Simulation summary

Ge(111) surface covered with adsorbed chlorine, reaction SiCl2(g) + Cl* → SiCl3* (insertion in a surface bond) at a surface Ge atom, 1.25 nm² cell
functional: r2SCAN+rVV10
d(Si–Ge) at the TS (bond formed): 3.00 Å
d(Si–Cl) at the TS (bond formed): 2.40 Å
TS bond length of the Ge–Cl bond that is cleaved: 2.31 Å
lower bound on the magnitude of the imaginary frequency at the transition state: 99 cm^-1

clean silicon (001) surface with a 2×1 reconstruction, reaction Si3H8(g) → SiH(SiH3)2* + H* (dissociative adsorption) at the two atoms of one dimer (bare Ge and bare Ge), 2.36 nm² cell
functional: r2SCAN+rVV10
d(Si–Ge) at the TS (bond formed): 2.83 Å
d(H–Ge) at the TS (bond formed): 1.70 Å
TS bond length of the Si–H bond that is cleaved: 1.73 Å
lower bound on the magnitude of the imaginary frequency at the transition state: 164 cm^-1